Within HSE06, a Sn-for-P substitution (site 3 of 3) in In5AlP6 (space group C2) (1 in every 18 substituted) is found to have a computed largest spacing between adjacent energy levels near the Fermi level of 1.167 eV and a computed E_LUMO − E_HOMO of 0.000 eV.
Within PET-MAD-S 1.6 (machine-learned potential), Ca4CuSe5 (space group Immm) is found to have a formation energy per atom of -1.77 eV atom⁻¹.
A neutral C vacancy (next to 1 Hf and 5 Ti) in HfTi4C5 (space group I4/m) (40-atom cell, from the pure elements) was studied in PET-MAD-S 1.6 (machine-learned potential), where its formation energy E_f equals 0.68 eV.
Within HSE06, an As-for-S substitution in Cu2B2SSe3 (space group C2) (1 in every 4 substituted) (remark: doubtful: it includes the strain energy of another functional's geometry) is found to have a substitution energy of 1.63 eV.
Ca2Cu2PAs (space group P-6m2) was studied in r2SCAN, where its density of states within about 0.4 eV of the Fermi energy equals 0.175 states/eV per atom.
A (100) film of YIr2P2 (about 8 Å thick (on the ordered crystal's own axes), with Co for the outermost Ir) was studied in PBEsol, where its density of states within about 0.2 eV of the Fermi energy equals 0.620 states/eV per atom.
Within MS1, a Sn-for-Sb substitution (site 3 of 3) in Ga6PAs2Sb3 (space group P1) (1 in every 6 substituted) (remark: doubtful: it includes the strain energy of another functional's geometry) is found to have a substitution energy of 0.59 eV.
Within PBEsol, the (11-20) surface of CdHgSSe (space group P3m1) (film 4.2 angstroms in thickness) is found to have an electron affinity of 3.94 eV.
Within HSE06, a neutral Ba-on-Pt antisite defect (6-fold site) in Ba3Pt7Sn2 (space group C2/m) (36 atoms per supercell) is found to have a density of states within about 0.4 eV of the Fermi energy of 0.347 states/eV per atom.
YCu4Ga6 (space group P-6m2) was studied in HSE06, where its incompressibility equals 92 GPa.
Within SCAN, CuAg3 (space group P63/mmc) is found to have a density of states within about 0.4 eV of the Fermi energy of 0.294 states/eV per atom.
Within MACE-MPA-0 (machine-learned potential), a Fe-for-Pt substitution (4-fold site) in Sr2IrPt3Al4 (space group C222) (1 in every 9 substituted) is found to have a substitution energy of 2.39 eV.